Simulation summary

1. amorphous SiO2 with 4.1 OH per nm², band of the antisymmetric Si-O stretch of O bonded to two Si (one mode per cell) at the reacting site after the step O-H* + Si(nPr)Cl3 → O-Si(nPr)Cl2* + HCl, 1.5 nm² cell: PBEsol (remark: such values missed their lab check in r2SCAN+rVV10; one small patch, and a learned potential made the glass; the product may have lower forms) harmonic wavenumber 1119 cm-1
2. amorphous Al2O3 film surface with an areal OH density of 7.2/nm², WF6 adsorbed on a full inhibitor layer of bis(dimethylamino)dimethylsilane (bound by SiMe2(NMe2)2 + H* → SiC4H12N* + C2H7N; 1.8 per nm²), 1.11 nm² cell: r2SCAN+rVV10 (remark: one patch of a glass that a learned potential made; the slab has a lower form) shortest distance from the molecule's F to the surface's H 2.47 Å, height of the precursor's W above the undisturbed layer's top heavy atom 1.2 Å, net Bader charge of the adsorbed molecule -0.08 e